With HSE06+D3(BJ), we obtain for a two-dimensional crystal of Te2Se (P63mc, #186) (1 layer) a computed smallest direct gap of 1.479 eV and a hole mass (harmonic mean over directions) of 0.589 m_e.